First-principles data

## Mg₃Zn₁₂SnSe₁₆ [I4̄m2]
r2SCANh results
calculated band gap with SOC: 0.89 eV
crystallographic density Dx: 4.80 g cm⁻³
E_compound − E_competing phases: 55 meV/atom

## Pu2ZnBi4 [P-4m2]
DFT (r2SCAN) results
highest magnetic moment on any atom: 5.17 μ_B
magnetization: 0.00 T
Fermi-level spin polarization magnitude: 0.00 %
energy change from FM to the most stable non-FM ordering: -42 meV per magnetic atom

## ZrFeIr(1 2 1) slab [Imma]
DFT (r2SCAN) results
E_vac − EF: 4.2 eV

## MgFeGaO₄ [Imma]
DFT (r2SCAN) results
crystallographic density Dx: 4.80 g cm⁻³
E_compound − E_competing phases: 60 meV/atom
E_coh: 5.10 eV/atom

## Y12Co5Hg [Immm]
DFT (r2SCAN) results
formation energy per atom: -0.1 eV/atom

## InAl3Sb4 [P-43m]
r2SCAN+rVV10 results
crystallographic density Dx: 4.66 g cm⁻³
E_compound − E_competing phases: 6 meV/atom
E_coh: 3.34 eV/atom

## RbYO₂ [R3̄m]
DD-r2SCANH with spin-orbit coupling results
offset of the lowest direct gap above the band gap computed with DD-r²SCANH: 0.19 eV

## La₂Ni₄GeSb₃(1 1 2) slab [P4̄m2]
DFT (r2SCAN) results
remark: on (112), O next to La, H to La and Ni
Ea(H₂O* dissociation, r2SCAN): 0.59 eV
DFT-r2SCAN energy of side-by-side H₂O dissociation products: -1.16 eV
r2SCAN transition-state energy for H₂O dissociation: -0.354 eV

## Ba8Mn8O21 [Pm]
r2SCAN+U results
magnetic moment: 0.0 μ_B/atom

## SrW₄O₁₂ [Im3̄m]
r2SCAN+U results
highest magnetic moment on any atom: 0.06 μ_B
magnetization: 0.02 T
Fermi-level spin polarization magnitude: 2 %

## Hf₂Al₃C₄ [P6₃/mmc]
DFT (r2SCAN) results
average volume per atom: 12 A^3/atom

## α-NbO₂
hybrid DFT (HSE06) results
magnetic moment: 0.0 μ_B/atom